First-principles data

hybrid DFT (HSE06) predicts that N_O-Hᵢ in m-HfO₂ (O site surrounded by 3 Hf atoms averaging 2.08 Å away, m_tot(q = +1) = 1 μB, m_tot(q = 0) = 0 μB) (remark: one charge is never the lowest (negative U); the host also self-traps holes; such barriers missed their lab check, and real ones can be far lower) has a classical capture barrier from the configuration-coordinate curves (hole capture at charge 0) of 0.00 eV and a Marcus capture barrier (hole capture at charge 0) of 0.00 eV.